Within r2SCAN meta-GGA, Ca5Ir6O18 in Im-3 is found to have a net magnetization of 0.07 μB/atom.
Within r2SCAN+rVV10, the orthorhombic SmCrS$_3$(101) surface in Pnma (remark: 4f levels left out) is found to have an ionization potential of 5.91 eV.
Within Boltzmann equation in the hybrid HSE06, Mo2O3 in R-3c (temperature: 300) (remark: without scattering by spins, k-mesh untested) is found to have an orientationally averaged κ$_{ph}$ at T = 300 K from the BTE with HSE06 force constants of 7.70 W/m·K, a lowest directional lattice thermal conductivity at 300 K from the Boltzmann transport equation with HSE06 of 4.28 W/m·K and a max-to-min anisotropy ratio of the phonon thermal conductivity at 300 K from HSE06 BTE calculations of 3.39.
Within r2SCAN meta-GGA, tetragonal LiSc$_2$Pt$_2$ in P4/mbm is found to have an average volume per atom of 18.6 A^3/atom.
Ni5Ge in Cmme was studied in r2SCAN meta-GGA, where its B$_0$ equals 211 GPa.
Within r2SCAN+rVV10, orthorhombic Lu$_3$AlO$_6$ in Cmc2$_1$ is found to have a largest squared coupling factor of the longitudinal thickness mode of 0.6 %, a maximum longitudinal piezoelectric strain coefficient of 2.83 pC/N, a maximum longitudinal piezoelectric constant e$_{33}$ of 0.42 C/m2, a largest thin-film transverse piezoelectric coefficient e31,f of 0.45 C/m2, a maximum longitudinal piezoelectric voltage coefficient of 24.4 mV m/N and a maximum energy harvesting figure of merit e$_{31}$,f²/ε of 1.7 GPa.
Within r2SCAN+rVV10, the tetragonal Ga$_4$S(101) surface in I4/m (remark: perhaps lowered by a distortion) is found to have a surface energy γ of 0.00 J/m².
double perovskite barium manganese tungstate was studied in r2SCAN meta-GGA, where its net magnetization equals 0.00 μB/atom.
Within r2SCAN meta-GGA, orthorhombic manganese tetraboride in Pnnm is found to have a shear modulus of elasticity of 263 GPa and a tensile modulus of 601 GPa.
orthorhombic SrLaGa$_3$O$_7$ in Cmm2 was studied in HSE06 hybrid DFT, where its calculated minimum vertical gap between the valence and conduction bands equals 5.04 eV.
Within r2SCAN0, monoclinic aluminum tantalate in C2/m is found to have a formation energy of -3.26 eV per atom.
Within r2SCAN meta-GGA, orthorhombic Mn$_2$Pt$_5$Ga in Cmmm is found to have a net magnetization of 1.16 μB/atom.
Within HSE06+D3, geikielite (MgTiO3) in R-3 is found to have a calculated energy gap of 5.42 eV. Measurements on it find a band gap of 3.7 eV (298 K).
Within r2SCAN meta-GGA, tetragonal NdCuAl$_3$ in I4mm (remark: 4f moments left out) is found to have a net magnetization of 0.00 μB/atom.
Within r2SCAN+rVV10, the rhombohedral magnesium thiogallate(0001) surface in R-3m is found to have a surface energy γ of 0.13 J/m².
rhombohedral ZnInSbTe in R3m was studied in Boltzmann equation in r2SCAN+rVV10, where its off-diagonal fraction κ$_{OD}$/κ$_L$ at 300 K (BTE, r2SCAN) equals 0.68 %, its r2SCAN Boltzmann-transport lattice thermal conductivity anisotropy (highest/lowest direction) at 300 K equals 1.10, its minimum over directions of the lattice thermal conductivity κ$_l$ at 300 K from r2SCAN Boltzmann transport equals 7.04 W/m·K, its average frequency-normalised phonon linewidth at 300 K (Boltzmann transport, r2SCAN) equals 1.70 % and its average lattice thermal conductivity at 300 K from the Boltzmann transport equation with r2SCAN equals 7.28 W/m·K.
cubic Rb$_2$MnCl$_6$ in Fm-3m was studied in HSE06 hybrid DFT, where its calculated energy gap equals 2.17 eV.
the orthorhombic BiMoO$_4$(021) surface in Cmcm was studied in r2SCAN meta-GGA, where its surface energy γ equals 0.90 J/m².
Ti3C2As in P63/mmc was studied in r2SCAN meta-GGA, where its calculated energy gap equals 0.00 eV.
Within r2SCAN meta-GGA, SbSiTe3 in R-3 is found to have a calculated Kane parameter E$_p$ for the transition across the lowest direct bandgap of 0.76 eV.
hexagonal Ca$_2$Pd$_6$P$_3$ in P-62m was studied in r2SCAN meta-GGA, where its average volume per atom equals 17.2 A^3/atom.
Within r2SCAN+rVV10, tetragonal YNi$_2$Ga$_2$ in P4/nmm is found to have a plasma energy along the a direction of 5.14 eV, a plasma frequency for light polarized along b of 5.14 eV, a c-axis plasma frequency of 3.59 eV and a maximum plasma frequency over all directions of 5.14 eV.
Within r2SCAN with independent particles and HSE06's gap, orthorhombic ordered Sc$_{0.5}$Ga$_{0.5}$N in Pmc2$_1$ (gap: HSE06, wavelength: 589, thickness: 500) is found to have a polarization anisotropy of the absorption onset of 0.59 eV, an absorption coefficient at 589 nm of 0.00 per μm, a photovoltaic efficiency limit for an absorber thickness of 500 nm of 0.2 %, an IPA optical dielectric constant of 5.54 and an Abbe number of 21.6.
Within r2SCAN meta-GGA, the tetragonal YGa$_6$(211) surface in P4/nbm (remark: perhaps lowered by a distortion) is found to have a surface energy γ of 0.85 J/m².